DFT results

formula, space group, theory, energy relative to the I-42d order [meV/atom]
In2PAs, "Pmn21, orthorhombic", PBEsol, 0.988
AgInS2, P-4m2, SevenNet-l3i5 (machine-learned potential), 9.130